{"compound": "Sr2Mg2CuAs3", "space_group": "P6_3/mmc, No. 194", "method": "r²SCAN+rVV10", "formation energy [eV per atom]": -1.07}
{"compound": "HgSi2O4", "space_group": "F-43m", "method": "r2SCAN", "bulk modulus [GPa]": 159}
{"compound": "Zr5PtSb3", "space_group": "P6_3/mcm, No. 193", "method": "r2SCAN", "formation energy [eV per atom]": -0.92}
{"compound": "La3Ge5", "space_group": "Cmcm", "method": "r2SCAN", "shear modulus [GPa]": 33, "Young's modulus [GPa]": 86}
{"compound": "33R-SiC", "method": "r2SCAN", "electron effective mass [electron masses]": 0.54, "experimental value": "SiC (phase not stated): electron mass = 0.6 m_e (mean value)"}
{"compound": "Cr2(TeO3)3", "space_group": "P63/m", "system": "(11-22) surface", "method": "r2SCAN", "surface energy [J/m²]": 0.58}
{"compound": "Ti4VC2N3", "space_group": "C2/m, No. 12", "method": "r2SCAN", "density [g/cm³]": 5.33, "energy above competing phases [meV/atom]": 43, "cohesive energy [eV/atom]": 6.76, "states at Fermi level [per eV per atom]": 0.35}
{"compound": "TlErZnS3", "space_group": "Cmcm", "method": "r²SCAN+rVV10", "bulk modulus [GPa]": 39}